DFT results

Within hybrid DFT (HSE06), the (11-20) facet of CdS2TeZn2 (space group #156) (10.2 Å film) is found to have an ionization potential of 5.86 eV.

Within DFT (r2SCAN), the (100) facet of CGe9 (space group #44) (7.7 Å film) is found to have an ionization potential of 4.69 eV.